According to r2SCAN, Hf3AlN (Cmcm) has a bulk modulus B of 163 GPa. Measurements on Hf3AlN (phase not stated) find a bulk modulus of 149 GPa (ceramic). According to r2SCAN+D3(BJ)-ATM, C at the N position (C_N) in HfTiN (P3m1) (on 1 of 9 sublattice sites) has a substitutional energy of 2.0 eV. According to rMS-RPBEl, the (010) surface of Y2Cu2Ga (C2/c) (10.8 Å film) has a N(E) within ~0.2 eV of E_F of 0.779 states/eV per atom. According to r2SCAN+D3(BJ)-ATM, the (110) face of YWC2 (Pnma) (slab thickness = 7.2 Å) has a γ_surf of 2.7 J/m^2. According to HSE06, the (10-10) face of CdSnCl6 (R-3) (slab thickness = 9.0 Å) has a valence band maximum below the vacuum level of 8.4 eV. At the PBEsol level, the (110) face of CrCoB (Fmmm) (slab thickness = 3.5 Å) (remark: doubtful) shows a magnetic moment of 0.3 Bohr magnetons per atom. According to r2SCAN, Mg at the Cd position (Mg_Cd) (next to 3 S and 1 Se) in ordered Cd0.4Zn0.6S0.2Se0.8 (R3m) (on 1 of 8 sublattice sites) has a computed largest gap near E_F of 1.388 eV and a computed energy separation between the highest filled and lowest empty states of 1.388 eV. At the LDA level, Ga3P2As (P3m1) shows a computed largest gap near E_F of 0.844 eV and a computed energy separation between the highest filled and lowest empty states of 0.844 eV. At the r2SCAN level, the (110) face of Ti3Ge (Cmcm) (slab thickness = 10.0 Å) shows a mean NN distance of 2.629 angstrom, a height difference between the highest and lowest nuclei in the film of 8.315 angstrom and a shortest interatomic contact of 2.500 angstrom. According to r2SCAN, a neutral O monovacancy (V_O) (next to 2 Ge) in ordered Si0.5Ge1.5N2O (P1) (30 atoms/cell) has an average outward displacement of the defect's nearest neighbors of -0.267 angstrom and a maximum atomic displacement in the host lattice of 0.303 angstrom. At the r2SCAN level, a neutral Y monovacancy (V_Y) (3-fold site) in Y8GaTe4S3 (R-3m) (32 atoms/cell) shows an average outward displacement of the defect's nearest neighbors of 0.110 angstrom and a maximum atomic displacement in the host lattice of 0.158 angstrom. According to r2SCAN, Br substituting for O in 2H-CuAlO2 (P63/mmc) (1 in 16) has a total magnetization of the cell of 0.938 Bohr magnetons and a largest atomic spin magnetic moment of 0.178 Bohr magnetons. At the PBEsol level, Ta2MnFe (P4/mmm) shows a magnetic moment of 0.2 Bohr magnetons per atom. According to SevenNet-0 (machine-learned potential), CaGa2SnO6 (R-3) has a V/N of 13 Å3/atom. At the r2SCAN level, Cd at the Ga position (Cd_Ga) in Sr3Ga3Si2SbO14 (P321) (x_Cd = 11.1%) shows a computed largest gap near E_F of 3.578 eV and a computed energy separation between the highest filled and lowest empty states of 0.389 eV. According to HSE06, the (10-10) face of SrZnO2 (P3121) (slab thickness = 11.4 Å) has an electron affinity χ of 1.9 eV. At the PBEsol level, a neutral Ag monovacancy (V_Ag) (4-fold site) in La2Ag3Zn4In (P-4m2) (30-atom supercell, referenced to the pure elements) shows a formation energy E_f of 1.2 eV. According to PBEsol0, t-ZrO2 has a computed largest gap near E_F of 6.419 eV and a computed energy separation between the highest filled and lowest empty states of 6.419 eV. In experiments on it, the band gap is 5.8 eV (tetragonal). At the PET-OMAD-S (machine-learned potential) level, Ti5V3N2 (I4/mmm) shows a θ_D^el of 530.1 K. According to HSE06, Zr2InGa2 (P4/mbm) has a formation energy from the elements of -0.6 eV/atom. According to LDA, In at the Sb position (In_Sb) in Zr6RhSb2 (P31m) (on 1 of 6 sublattice sites) (remark: doubtful: it includes the strain energy of another functional's geometry) has a substitutional energy of 1.5 eV. According to r2SCAN, CuHg2GaTe2S2 (C2) has an average bond length from S to its 4 closest atoms of 2.468 angstrom and an average bond length from Te to its 4 closest atoms of 2.719 angstrom. At the HSE06 level, a neutral Pd monovacancy (V_Pd) (next to 8 Pd and 4 Te) in TaPd6Te (P4/mmm) (32-atom supercell, referenced to the pure elements) (remark: doubtful: it includes the strain energy of another functional's geometry) shows a formation energy E_f of 0.8 eV. At the HSE12s level, a slab cut parallel to the (100) plane of TiWCu (~8 Å thick, indexed on the ordered crystal's axes, outermost Cu replaced by Ag) shows a computed VBM–CBM gap of 0.0 eV.